When orthorhombic TbRe₂SiC (Cmcm, no. 63) is calculated with DFT (r2SCAN), the reflectance at 450 nm is 43 %, the reflectance at 550 nm is 55 %, the reflectance at 633 nm is 56 % and the reflectance at 650 nm is 56 %.